Formula	Symmetry	System	Theory	Remark	Result	expt.
monoclinic Mo3 N4 Ta1	P2/m	-	PET-MAD-S 1.6 (machine-learned potential)	-	bulk elastic modulus 283 GPa	-
rhombohedral Mg1 O2 Zn1	R-3m	uniaxial [0001] strain of +1%	PBEsol	-	average lateral strain -0.236 %	-
Ba2SnPbO6	P4/mmm	at 5 GPa	PBE+D3	-	V/N 15 Å³ per atom	-
monoclinic As1 Mo1 P2 Ta1 W1	Cm	-	LDA	-	V/N 15 Å³ per atom	-
cubic Hg1 Li1 P1	F-43m	(111) in-plane biaxial strain of +2%	LDA	-	frequency of the lowest Γ-point optical mode (negative values denote imaginary frequencies) 151.5 cm-1	-
rhombohedral B2 N1 P1	R3m	(0001) in-plane biaxial strain of -0.8%	GFN1-xTB (tight binding)	-	V/N 9 Å³ per atom	-
trigonal C1 Cr4 Mo4 N7	P3m1	(0001) in-plane biaxial strain of +2%	r2SCAN	doubtful	density of states within about 0.4 eV of the Fermi energy 0.599 states/eV per atom	-
rhombohedral Cd2 Ga3 In1 O8	R-3m	(0001) in-plane biaxial strain of -1.2%	PBE	-	calculated Eg (direct) 1.501 eV	-
orthorhombic Al1 B5 P6	Amm2	-	r2SCAN	-	calculated band-gap energy 0.0 eV	-
orthorhombic Co1 Ni2 Si6	Immm	-	GFN1-xTB (tight binding)	-	V/N 14 Å³ per atom	-
tetragonal O6 Pb1 Ru2 Sr1	I-42m	-	SevenNet-l3i5 (machine-learned potential)	-	formation energy from the elements -1.3 eV atom⁻¹	-
monoclinic Cd2 Cl3 P3 Ti2	C2/m	-	PBE+D3(BJ)	-	V/N 20 Å³ per atom	-
orthorhombic Hf1 N3 Nb1 W1	Imm2	-	PET-MAD-S 1.6 (machine-learned potential)	-	V/N 11 Å³ per atom	-
W	-	-	r2SCAN	-	bulk elastic modulus 320 GPa	bulk modulus = 311 GPa (bcc, single crystal, 300 K, adiabatic)
GeSb2S4	-	sheet	PBEsol	doubtful	valence band maximum below the vacuum level 5.9 eV	-
hexagonal Mo1 S1 Se1	P-6m2	(0001) in-plane biaxial strain of -1.5%	PBE+D3(BJ)	-	hole eff. mass (directional harmonic avg.) 0.885 m₀; total energy per atom referenced to zero strain 7.093 meV atom⁻¹; mean in-plane stress σ∥ (positive = tensile) -3.983 GPa	-
Ni	Fm-3m	-	WC	-	θD^el 515.6 K	Debye temperature = 450 K (low-temperature value)
hexagonal Co5 Pd1	P-6m2	-	EAM (force field)	without LO-TO splitting	highest-frequency Γ mode without LO–TO splitting 310 cm-1	-
rhombohedral Al2 Bi1 O6 Ti1	R3	with the lattice vectors of TiBiFe2O6	PBEsol	-	magnetic moment 0.1 μB per atom	-
hexagonal Ag1 Co4 Rh1	P-6	-	RPBE	-	magnetic moment 1.3 μB per atom	-
hexagonal Al1 Ga1 In2 S6	P-6m2	under 2 GPa pressure	PBE	-	V/N 21 Å³ per atom	-
tetragonal Ce2 Cl2 Mn1 N2	I4/mmm	-	PBEsol	-	formation energy from the elements -1.6 eV atom⁻¹	-
monoclinic Al1 As1 Ga1 N1	Pc	-	PBE	-	V/N 18 Å³ per atom	-
tetragonal Lu1 O6 Pb2 V1	P4/mmm	-	AM05	doubtful: it includes the strain energy of another functional's geometry	formation energy from the elements -2.1 eV atom⁻¹	-